Computed values

With LDA, we obtain for tetragonal V$_4$CrMn in No. 123 (+2.4% biaxial strain in (100), no Poisson relaxation) a density of electronic states g(E) within roughly 0.2 eV on either side of the Fermi level of 0.832 states/eV per atom, an E(ε) − E(0) of 23.23 meV atom⁻¹ and a direction-averaged in-plane stress σ$_{ip}$ (positive for tension) of 12.70 GPa. Calculations on orthorhombic molybdenum diphosphide in No. 36 ((001) in-plane biaxial strain of -0.8%) with AM05 yield a density of electronic states g(E) within roughly 0.2 eV on either side of the Fermi level of 0.165 states/eV per atom. With MS2, we obtain for InAlNSb in Pmc21 (remark: doubtful) a density of electronic states g(E) within roughly 0.2 eV on either side of the Fermi level of 0.377 states/eV per atom. With rev-vdW-DF2, we obtain for rhombohedral tantalum disulphide in No. 166 (pressure: 1 GPa) a density of electronic states g(E) within roughly 0.2 eV on either side of the Fermi level of 0.493 states/eV per atom. Calculations on orthorhombic Fe$_2$CoNiB$_4$ in No. 38 ((010) in-plane biaxial strain of +1%) with MGGAC yield a density of electronic states g(E) within roughly 0.2 eV on either side of the Fermi level of 0.422 states/eV per atom, a spin polarisation in the vicinity of the Fermi level of -18.53 % and a largest atomic spin magnetic moment of 1.562 Bohr magnetons. Calculations on cubic NbPt$_2$Al in No. 225 (with the lattice vectors of NbRu$_2$Al) with BLYP yield a density of electronic states g(E) within roughly 0.2 eV on either side of the Fermi level of 0.756 states/eV per atom and a Fermi velocity averaged over the Fermi surface of 4.575 10⁵ m/s. With PBEsol, we obtain for hexagonal Co$_3$Ni in No. 194 ([1$\bar{1}$00] axis strained uniaxially by -2.4%) a density of electronic states g(E) within roughly 0.2 eV on either side of the Fermi level of 0.674 states/eV per atom, a spin polarisation in the vicinity of the Fermi level of -54.55 %, a largest atomic spin magnetic moment of 1.621 Bohr magnetons, an E(ε) − E(0) of 6.345 meV atom⁻¹ and a stress along the uniaxial loading direction (positive for tension) of -8.334 GPa. Calculations on hexagonal Co$_3$Si in No. 194 ([0001] axis strained uniaxially by +1%) with BEEF-vdW yield a density of electronic states g(E) within roughly 0.2 eV on either side of the Fermi level of 1.152 states/eV per atom, an E(ε) − E(0) of 1.227 meV atom⁻¹ and a stress along the uniaxial loading direction (positive for tension) of 3.936 GPa. Calculations on V5MnFe4 in P4/mmm (+3% biaxial strain in the (001) plane) with r2SCAN (remark: doubtful) yield a density of electronic states g(E) within roughly 0.2 eV on either side of the Fermi level of 0.681 states/eV per atom, a spin polarisation in the vicinity of the Fermi level of 28.90 % and a largest atomic spin magnetic moment of 2.737 Bohr magnetons. Calculations on tetragonal CaMn$_2$Sn$_2$ in No. 139 with r2SCAN (remark: not the ground state) yield a density of electronic states g(E) within roughly 0.2 eV on either side of the Fermi level of 0.631 states/eV per atom, a spin polarisation in the vicinity of the Fermi level of -32.19 % and a largest atomic spin magnetic moment of 3.689 Bohr magnetons. Calculations on Au4Pb in I4/m with AM05 yield a density of electronic states g(E) within roughly 0.2 eV on either side of the Fermi level of 0.317 states/eV per atom. With TM, we obtain for tetragonal Co$_7$Ir in No. 139 a density of electronic states g(E) within roughly 0.2 eV on either side of the Fermi level of 1.173 states/eV per atom, a spin polarisation in the vicinity of the Fermi level of -78.56 % and a largest atomic spin magnetic moment of 1.879 Bohr magnetons.